Compound; Space group; System; Theory; Remark; Result
InVSe2; P-6m2; (11-20) surface, 9.8 Å film; HISS; -; density of electronic states g(E) within roughly 0.2 eV on either side of the Fermi level 0.201 states/eV per atom
PdAuAg; -; (100) film, about 9 Å thick (on the ordered crystal's own axes), with Cu for the outermost Ag; r2SCAN; -; density of electronic states g(E) within roughly 0.2 eV on either side of the Fermi level 0.350 states/eV per atom
NiAu2Zn2; -; (001) film, about 11 Å thick (on the ordered crystal's own axes), with Mg for the outermost Zn; PBEsol; -; density of electronic states g(E) within roughly 0.2 eV on either side of the Fermi level 0.455 states/eV per atom
CaYRh2(110) slab; P4/mmm, tetragonal; 9.5 Å thick layer; HSE03; -; density of electronic states g(E) within roughly 0.2 eV on either side of the Fermi level 0.531 states/eV per atom
Ru2Si; C2/m, monoclinic; -; HSE12s; -; density of electronic states g(E) within roughly 0.2 eV on either side of the Fermi level 0.446 states/eV per atom
Pt2AuCu; R-3m, rhombohedral; -; r2SCAN+D3(BJ); -; "density of electronic states g(E) within roughly 0.2 eV on either side of the Fermi level 0.470 states/eV per atom; Fermi-surface average of vF 7.381 10⁵ m/s"
La2Pd2In; P4/mbm; (100) surface, 3.9 Å film; PBEsol; doubtful; density of electronic states g(E) within roughly 0.2 eV on either side of the Fermi level 0.809 states/eV per atom
Sc2SiSe; R-3m; -; HSE12s; -; density of electronic states g(E) within roughly 0.2 eV on either side of the Fermi level 0.148 states/eV per atom